Computed values

According to r2SCAN, the H_i–O_N center in beta-trisilicon tetranitride (remark: the host may rearrange around O_N–H_i(0)) has a (+2/0) thermodynamic transition level above the valence band edge of 0.91 eV and a (0/−2) thermodynamic transition level above the valence band edge of 4.71 eV.
At the HSE06 level, Nb on Hf's site next to a vacancy of Hf in monoclinic HfO2 in P21/c (remark: Nb_Hf–v_Hf(-4) may not be converged; Nb_Hf–v_Hf(-5) may not be converged; Nb_Hf–v_Hf can rearrange into a lower defect; at or just beyond a band edge in HSE06) shows a (−4/−5) thermodynamic transition level above the valence band edge of 5.72 eV and a (−4/−5) thermodynamic transition level below the conduction band edge of -0.03 eV.